Relaxed structures from a DFT study of As on Ga's site at the P core of the perfect 60° dislocation in GaP (F-43m)

They can include metastable forms and reference structures, such as a clean host or a free molecule. Learned potentials proposed many of the starting structures, and made any amorphous part.

The defect in the dipole's cell (AsGa287P288, charge +1, net moment 1 μB), relaxed in r2SCAN:
576
Lattice="18.2202 -18.9769 -0.8794 21.7806 18.9769 0.4988 0 0 15.4207" pbc="T T T"
P 23.849 -0.413 -0.23
P 22.121 -3.565 0.003
Ga 24.339 -2.754 0.004
Ga 17.623 -2.747 0.012
Ga 22.293 -5.933 0.129
P 15.443 -3.609 0.114
P 19.857 -16.212 0.193
Ga 15.508 -15.423 0.247
Ga 22.143 -15.411 0.19
P 22.302 -13.038 0.219
Ga 17.872 -12.261 0.247
Ga 24.574 -12.275 0.233
P 24.626 -9.877 0.213
Ga 20.13 -9.094 0.208
Ga 26.88 -9.068 0.249
P 20.075 -6.726 0.152
P 26.883 -6.645 0.188
P 29.168 -3.29 0.173
P 10.658 -0.606 0.234
P 15.656 -13.063 0.306
P 17.916 -9.899 0.251
Ga 15.636 -5.987 0.254
Ga 29.137 -5.754 0.252
Ga 13.531 -9.138 0.365
P 13.473 -6.803 0.36
Ga 11.233 -2.86 0.356
P 11.333 -9.896 0.485
Ga 31.627 -2.632 0.468
Ga 9.13 -6.117 0.593
P 38.897 -0.421 0.637
P 6.907 -6.773 0.698
P 9.162 -3.824 0.734
P 32.251 -0.311 0.704
Ga 34.564 0.424 0.666
Ga 4.991 -2.749 0.846
P 35.065 2.758 0.805
Ga 33.123 6.766 0.926
P 5.52 -0.427 1.039
Ga 7.857 0.308 1.044
Ga 1.177 0.42 1.012
Ga 30.907 3.813 0.965
P 30.898 6.11 1.023
P 8.482 2.638 1.101
P 28.75 3.008 1.117
Ga 28.681 9.888 1.126
Ga 10.893 3.34 1.21
P 10.878 5.79 1.202
Ga 26.504 6.812 1.197
P 13.136 9.091 1.228
P 26.474 9.137 1.218
P 24.342 5.952 1.306
Ga 13.126 6.668 1.274
P 19.879 9.078 1.329
Ga 15.393 9.88 1.301
Ga 22.096 9.885 1.306
P 22.155 12.246 1.337
P 15.457 12.272 1.308
Ga 24.371 13.065 1.299
P 13.789 -0.382 1.356
P 15.608 2.738 1.393
P 22.314 2.752 1.448
Ga 17.834 3.544 1.43
Ga 24.464 3.602 1.363
P 17.694 5.915 1.353
Ga 19.914 6.712 1.353
Ga 17.729 13.036 1.351
P 17.924 15.404 1.412
P 24.545 15.422 1.378
Ga 20.211 16.213 1.421
Ga 15.996 0.383 1.563
P 20.522 -0.424 1.668
P 27.161 -0.336 1.699
Ga 22.694 0.407 1.657
P 18.761 -3.582 1.941
Ga 20.951 -2.768 1.9
P 25.574 -3.509 1.975
Ga 27.831 -2.652 2.029
Ga 29.072 0.873 1.962
Ga 18.79 -15.411 2.129
Ga 21.197 -12.248 2.148
P 21.249 -9.876 2.138
Ga 23.489 -9.089 2.132
P 23.453 -6.706 2.071
Ga 18.952 -5.945 2.074
Ga 25.69 -5.893 2.093
As 14.449 -2.725 2.089
P 16.544 -16.234 2.163
P 18.958 -13.047 2.169
Ga 14.602 -12.253 2.248
P 27.999 -9.91 2.195
Ga 16.822 -9.129 2.187
P 16.769 -6.776 2.155
P 30.27 -6.611 2.209
P 14.62 -9.911 2.279
Ga 12.427 -6.04 2.314
P 12.345 -3.675 2.264
Ga 10.248 -9.143 2.437
Ga 32.561 -5.883 2.35
P 32.718 -3.495 2.403
P 10.238 -6.825 2.496
Ga 35.068 -2.753 2.465
Ga 5.854 -5.967 2.647
P 35.576 -0.417 2.583
Ga 37.865 0.4 2.573
P 5.945 -3.629 2.747
Ga 8.153 -2.964 2.68
Ga 31.364 0.692 2.674
Ga 34.103 3.639 2.752
P 34.177 5.968 2.832
P 2.21 -0.399 2.934
P 31.9 2.964 2.861
P 8.756 -0.697 2.999
Ga 4.498 0.416 2.964
P 5.011 2.754 2.996
Ga 7.359 3.481 3.026
P 7.466 5.878 3.047
Ga 29.813 6.847 2.973
P 29.792 9.159 3.031
Ga 27.654 3.768 3.065
P 27.617 6.08 3.108
Ga 9.749 6.636 3.112
Ga 12.011 9.93 3.137
P 12.166 2.631 3.171
P 14.304 5.893 3.224
Ga 23.23 6.736 3.237
P 16.523 9.082 3.236
P 23.191 9.09 3.226
Ga 25.385 9.911 3.16
P 25.424 12.252 3.21
Ga 12.598 0.269 3.26
P 25.574 2.809 3.295
Ga 14.406 3.506 3.288
P 21.038 5.917 3.285
Ga 16.545 6.7 3.269
Ga 18.765 9.869 3.256
P 18.831 12.239 3.276
Ga 21.073 13.042 3.273
P 21.269 15.405 3.338
Ga 23.516 16.239 3.32
P 18.991 2.737 3.381
Ga 21.182 3.554 3.36
P 17.16 -0.45 3.541
Ga 19.347 0.38 3.55
P 23.849 -0.412 3.624
Ga 25.981 0.484 3.58
Ga 17.627 -2.783 3.846
P 22.121 -3.564 3.857
Ga 24.339 -2.753 3.859
P 19.856 -16.212 4.049
Ga 22.142 -15.411 4.047
P 20.076 -6.727 4.011
P 26.883 -6.645 4.044
Ga 22.293 -5.933 3.984
P 15.52 -3.755 4.028
P 29.168 -3.291 4.029
Ga 15.507 -15.424 4.104
P 22.301 -13.038 4.075
Ga 17.873 -12.263 4.107
Ga 24.573 -12.275 4.089
P 17.916 -9.902 4.115
P 24.625 -9.877 4.069
Ga 20.13 -9.096 4.065
Ga 26.879 -9.069 4.105
Ga 15.673 -6.09 4.114
Ga 29.137 -5.754 4.107
P 10.666 -0.642 4.102
P 15.655 -13.065 4.163
Ga 13.526 -9.149 4.223
P 13.478 -6.818 4.237
P 11.329 -9.904 4.343
Ga 11.218 -2.893 4.261
Ga 31.627 -2.633 4.324
Ga 9.122 -6.128 4.449
P 6.9 -6.778 4.549
P 38.897 -0.421 4.492
Ga 34.563 0.423 4.522
P 9.133 -3.838 4.552
P 32.25 -0.311 4.559
Ga 4.99 -2.747 4.699
P 35.064 2.757 4.661
Ga 30.906 3.811 4.819
Ga 33.121 6.76 4.78
P 5.521 -0.426 4.893
Ga 7.859 0.308 4.902
Ga 1.176 0.42 4.868
P 30.896 6.106 4.878
P 8.485 2.636 4.957
P 28.749 3.005 4.971
Ga 28.677 9.884 4.98
Ga 10.905 3.326 5.071
P 10.88 5.78 5.056
Ga 13.126 6.664 5.13
Ga 26.502 6.809 5.051
P 13.136 9.088 5.083
P 26.471 9.134 5.071
Ga 24.462 3.601 5.217
P 17.696 5.913 5.208
P 24.341 5.951 5.16
Ga 19.914 6.712 5.208
P 19.879 9.078 5.183
Ga 15.393 9.879 5.155
Ga 22.096 9.885 5.161
P 22.155 12.246 5.191
P 15.456 12.271 5.163
Ga 17.729 13.035 5.206
Ga 24.371 13.066 5.153
P 24.544 15.422 5.231
P 13.865 -0.532 5.297
P 15.619 2.724 5.253
P 22.312 2.752 5.302
Ga 17.835 3.542 5.287
P 17.924 15.404 5.267
Ga 20.211 16.213 5.276
Ga 16.007 0.367 5.433
P 20.516 -0.425 5.52
Ga 22.688 0.405 5.508
P 27.16 -0.337 5.553
P 18.756 -3.582 5.799
P 25.573 -3.508 5.83
Ga 20.945 -2.769 5.754
Ga 29.072 0.871 5.817
P 23.452 -6.705 5.928
Ga 18.952 -5.943 5.934
Ga 25.688 -5.892 5.948
Ga 14.346 -2.816 5.864
Ga 27.829 -2.653 5.884
P 16.544 -16.235 6.019
Ga 18.79 -15.411 5.986
P 18.957 -13.048 6.029
Ga 21.196 -12.248 6.005
P 21.248 -9.875 5.996
P 28 -9.911 6.049
Ga 23.487 -9.088 5.988
P 16.779 -6.79 6.044
Ga 14.601 -12.252 6.106
P 14.62 -9.911 6.138
Ga 16.826 -9.136 6.061
P 30.27 -6.612 6.064
Ga 12.376 -6.041 6.176
Ga 32.561 -5.883 6.205
P 12.262 -3.719 6.158
Ga 10.231 -9.163 6.293
P 32.718 -3.496 6.259
Ga 35.069 -2.753 6.321
P 10.208 -6.857 6.351
P 35.576 -0.417 6.438
Ga 37.865 0.4 6.429
Ga 5.854 -5.967 6.501
Ga 8.162 -2.969 6.527
Ga 31.363 0.692 6.529
P 5.95 -3.63 6.596
Ga 34.102 3.639 6.608
P 31.899 2.964 6.716
P 34.177 5.968 6.688
P 8.764 -0.701 6.849
P 2.21 -0.399 6.789
Ga 4.499 0.415 6.819
Ga 29.806 6.836 6.829
P 5.011 2.753 6.851
Ga 7.36 3.48 6.881
Ga 27.651 3.762 6.92
P 7.466 5.877 6.902
P 29.778 9.144 6.887
P 12.173 2.608 7.026
P 27.611 6.073 6.963
Ga 9.75 6.633 6.965
Ga 12.011 9.93 6.991
Ga 25.386 9.913 7.014
Ga 12.616 0.234 7.12
Ga 14.406 3.499 7.14
P 14.305 5.889 7.078
P 21.041 5.923 7.14
Ga 16.544 6.698 7.123
Ga 23.233 6.739 7.092
P 16.524 9.081 7.091
P 23.192 9.093 7.08
Ga 18.765 9.869 7.111
P 18.831 12.239 7.13
P 25.424 12.253 7.063
Ga 21.073 13.042 7.128
P 19.001 2.751 7.238
P 25.571 2.806 7.15
Ga 21.189 3.563 7.216
P 21.269 15.405 7.193
Ga 23.516 16.238 7.175
P 17.191 -0.425 7.408
Ga 19.366 0.398 7.412
Ga 25.978 0.481 7.434
P 23.845 -0.412 7.477
P 22.118 -3.563 7.713
Ga 17.626 -2.761 7.704
Ga 24.335 -2.754 7.714
Ga 22.292 -5.931 7.842
P 15.483 -3.613 7.799
P 19.856 -16.212 7.906
Ga 22.142 -15.411 7.902
P 22.301 -13.038 7.931
Ga 24.572 -12.274 7.943
P 24.624 -9.876 7.924
Ga 20.13 -9.093 7.923
P 20.076 -6.724 7.871
P 26.882 -6.643 7.898
Ga 15.642 -5.963 7.94
P 29.166 -3.29 7.884
Ga 15.507 -15.423 7.96
P 15.655 -13.064 8.02
Ga 17.873 -12.265 7.969
P 17.919 -9.905 7.983
Ga 26.878 -9.066 7.957
Ga 29.136 -5.753 7.961
P 10.669 -0.65 7.963
Ga 13.53 -9.128 8.078
P 13.477 -6.797 8.083
Ga 11.185 -2.918 8.105
P 11.333 -9.898 8.197
Ga 31.626 -2.632 8.179
Ga 9.111 -6.131 8.305
P 38.898 -0.421 8.348
P 6.891 -6.784 8.406
P 9.102 -3.842 8.421
P 32.25 -0.31 8.415
Ga 34.563 0.424 8.377
P 35.064 2.758 8.517
Ga 4.994 -2.749 8.551
Ga 33.123 6.765 8.636
P 5.524 -0.428 8.746
Ga 7.865 0.304 8.749
Ga 1.177 0.42 8.724
Ga 30.907 3.812 8.674
P 30.898 6.108 8.733
P 8.488 2.634 8.81
P 28.749 3.006 8.827
Ga 28.672 9.88 8.836
Ga 10.908 3.323 8.917
P 10.881 5.779 8.908
Ga 26.501 6.807 8.907
P 13.137 9.089 8.937
P 26.467 9.131 8.927
P 24.34 5.951 9.016
Ga 13.126 6.664 8.982
P 19.88 9.081 9.039
Ga 15.393 9.879 9.01
Ga 22.097 9.886 9.016
P 22.156 12.247 9.046
P 15.457 12.272 9.018
Ga 24.372 13.066 9.007
P 15.622 2.733 9.108
Ga 17.838 3.549 9.141
Ga 24.464 3.602 9.073
P 17.697 5.918 9.064
Ga 19.916 6.715 9.063
Ga 17.73 13.036 9.061
P 17.926 15.404 9.123
P 24.547 15.422 9.085
Ga 20.214 16.212 9.133
P 13.864 -0.511 9.17
P 22.315 2.754 9.158
Ga 16.01 0.378 9.286
P 20.525 -0.419 9.38
P 27.159 -0.337 9.408
Ga 22.694 0.409 9.366
Ga 20.947 -2.764 9.613
P 18.759 -3.569 9.655
P 25.57 -3.508 9.686
Ga 14.35 -2.798 9.703
Ga 27.827 -2.652 9.739
Ga 29.071 0.871 9.671
Ga 18.79 -15.411 9.843
Ga 23.488 -9.087 9.844
P 23.451 -6.704 9.784
Ga 18.941 -5.93 9.786
Ga 25.688 -5.892 9.804
P 16.544 -16.234 9.874
P 18.958 -13.047 9.888
Ga 21.197 -12.246 9.861
P 21.248 -9.873 9.853
P 27.999 -9.905 9.9
Ga 16.813 -9.096 9.905
P 16.751 -6.739 9.869
P 30.27 -6.61 9.918
Ga 14.602 -12.245 9.96
P 14.619 -9.903 9.991
Ga 12.375 -6.031 10.022
P 12.264 -3.711 10.003
Ga 10.231 -9.16 10.146
Ga 32.562 -5.882 10.06
P 32.719 -3.495 10.113
P 10.208 -6.854 10.204
Ga 35.069 -2.752 10.176
P 35.576 -0.417 10.293
Ga 37.865 0.4 10.284
Ga 5.85 -5.969 10.357
Ga 8.144 -2.968 10.389
Ga 31.363 0.693 10.385
P 5.937 -3.631 10.457
Ga 34.103 3.642 10.463
P 34.178 5.971 10.544
P 2.213 -0.401 10.644
P 31.899 2.965 10.572
P 8.758 -0.7 10.703
Ga 4.502 0.412 10.672
P 5.012 2.751 10.704
Ga 7.359 3.48 10.731
Ga 29.806 6.837 10.684
P 29.778 9.145 10.741
Ga 27.651 3.763 10.776
P 7.466 5.878 10.754
P 27.611 6.073 10.818
Ga 9.748 6.642 10.811
Ga 12.012 9.932 10.844
P 12.166 2.627 10.882
P 14.305 5.895 10.933
Ga 23.233 6.74 10.948
P 16.525 9.083 10.946
P 23.191 9.093 10.936
Ga 25.384 9.912 10.87
P 25.421 12.252 10.92
Ga 12.601 0.258 10.966
P 25.572 2.806 11.006
Ga 14.405 3.506 10.992
P 21.042 5.925 10.995
Ga 16.546 6.702 10.978
Ga 18.766 9.87 10.967
P 18.833 12.241 10.986
Ga 21.075 13.042 10.984
P 21.274 15.405 11.05
Ga 23.524 16.237 11.032
P 19.002 2.754 11.093
Ga 21.19 3.565 11.071
P 17.192 -0.418 11.264
P 23.848 -0.412 11.335
Ga 19.368 0.402 11.267
Ga 25.981 0.481 11.291
P 22.114 -3.561 11.574
Ga 17.622 -2.754 11.557
Ga 24.334 -2.754 11.572
P 20.069 -6.718 11.722
Ga 22.288 -5.929 11.696
P 15.474 -3.594 11.668
P 29.167 -3.29 11.738
P 19.859 -16.215 11.76
Ga 15.508 -15.421 11.814
Ga 22.144 -15.412 11.755
P 22.304 -13.039 11.785
Ga 24.575 -12.275 11.797
Ga 17.869 -12.249 11.82
P 17.909 -9.883 11.828
P 24.627 -9.877 11.779
Ga 20.126 -9.087 11.777
Ga 26.88 -9.068 11.813
P 26.883 -6.644 11.754
Ga 15.637 -5.945 11.793
Ga 29.137 -5.754 11.817
P 10.663 -0.646 11.814
P 15.655 -13.06 11.873
Ga 13.529 -9.122 11.931
P 13.476 -6.791 11.933
Ga 11.183 -2.915 11.938
Ga 31.627 -2.632 12.034
P 11.334 -9.895 12.051
Ga 9.113 -6.129 12.156
P 38.898 -0.422 12.202
Ga 34.564 0.425 12.232
P 6.892 -6.783 12.261
P 9.104 -3.839 12.277
P 32.25 -0.31 12.27
Ga 5.001 -2.75 12.418
P 35.064 2.759 12.372
Ga 30.907 3.813 12.53
Ga 33.124 6.768 12.491
P 5.524 -0.427 12.603
Ga 7.863 0.307 12.603
Ga 1.178 0.418 12.578
P 30.899 6.109 12.589
P 8.483 2.64 12.663
P 28.75 3.007 12.683
Ga 28.673 9.88 12.69
Ga 10.889 3.36 12.756
P 10.876 5.802 12.757
Ga 13.126 6.672 12.835
Ga 26.501 6.808 12.762
P 13.137 9.094 12.792
P 26.468 9.132 12.782
Ga 24.464 3.601 12.928
P 17.698 5.92 12.919
P 24.34 5.951 12.871
Ga 19.917 6.716 12.918
P 19.881 9.082 12.895
Ga 15.394 9.882 12.865
Ga 22.098 9.887 12.872
P 22.157 12.248 12.903
P 15.458 12.273 12.873
Ga 17.731 13.036 12.916
Ga 24.374 13.066 12.865
P 24.551 15.422 12.947
P 13.85 -0.479 13.015
P 15.621 2.741 12.962
P 22.314 2.753 13.013
Ga 17.839 3.552 12.996
P 17.926 15.405 12.978
Ga 20.213 16.212 12.986
Ga 16.006 0.387 13.134
P 20.523 -0.419 13.235
Ga 22.695 0.408 13.222
P 27.161 -0.336 13.264
P 18.74 -3.569 13.517
P 25.574 -3.509 13.54
Ga 14.313 -2.76 13.545
Ga 20.938 -2.764 13.474
Ga 29.073 0.873 13.528
P 23.452 -6.705 13.636
Ga 18.943 -5.93 13.643
Ga 27.83 -2.652 13.594
P 16.545 -16.234 13.728
Ga 18.791 -15.411 13.693
P 18.959 -13.046 13.734
Ga 21.198 -12.247 13.713
P 21.249 -9.874 13.703
Ga 23.489 -9.088 13.697
P 16.747 -6.725 13.726
Ga 25.689 -5.893 13.658
Ga 14.603 -12.245 13.814
P 14.619 -9.902 13.843
P 28 -9.908 13.759
Ga 16.811 -9.09 13.762
P 30.271 -6.61 13.774
P 12.255 -3.709 13.846
Ga 12.376 -6.032 13.87
Ga 32.562 -5.882 13.915
Ga 10.233 -9.158 14
P 32.719 -3.495 13.968
Ga 35.069 -2.752 14.031
P 10.21 -6.85 14.058
P 35.577 -0.417 14.148
Ga 37.865 0.4 14.138
Ga 5.857 -5.968 14.214
Ga 31.364 0.693 14.24
P 5.959 -3.631 14.323
Ga 8.173 -2.974 14.259
Ga 34.103 3.643 14.319
P 31.9 2.966 14.428
P 34.179 5.972 14.399
P 2.212 -0.4 14.5
Ga 4.501 0.414 14.527
Ga 29.807 6.838 14.539
P 8.749 -0.697 14.56
P 5.012 2.753 14.561
Ga 7.359 3.482 14.588
Ga 27.652 3.764 14.631
P 7.467 5.878 14.611
P 29.78 9.148 14.596
P 12.147 2.685 14.716
P 27.612 6.075 14.673
Ga 9.748 6.639 14.674
Ga 12.012 9.932 14.701
Ga 25.387 9.912 14.726
Ga 12.542 0.344 14.751
Ga 14.404 3.519 14.842
P 14.304 5.904 14.787
Ga 16.546 6.705 14.833
Ga 23.233 6.739 14.803
P 16.525 9.085 14.802
P 23.193 9.093 14.792
Ga 18.766 9.871 14.822
P 18.832 12.241 14.842
P 25.426 12.253 14.777
Ga 21.074 13.043 14.839
P 18.999 2.75 14.948
P 25.572 2.806 14.862
Ga 21.189 3.562 14.926
P 21.041 5.923 14.851
P 21.27 15.405 14.904
Ga 23.517 16.238 14.886
P 17.185 -0.421 15.117
Ga 19.367 0.398 15.122
Ga 25.981 0.482 15.146
